Within DFT-HSE06, PbGe4SeTe4 (No. 139) (remark: doubtful) is found to have an orientationally averaged effective hole mass (harmonic average) of 0.057 mₑ.